Crystal & Symmetry & Case & Functional & Result \\
\hline
monoclinic Sc$_4$BBrCl$_4$(010) surface & #12 & 3.6 Å thick layer & r2SCAN+SOC & ionization potential 3.06 eV \\
rhombohedral Mg$_4$Pd$_5$Bi$_4$ & #160 & - & GGA-PBEsol & density of states within about 0.4 eV of the Fermi level 0.352 states/eV per atom \\